DFT results

r2SCAN gives a (10-10) slab of Ti3Mo3Al2 [R32] (6.1 Å thin film) a work function of 3.97 eV.
r2SCAN+SOC gives a (010) slab of Mo2Si3C5 [Imm2] (7.6 Å thin film) a work function of 5.12 eV.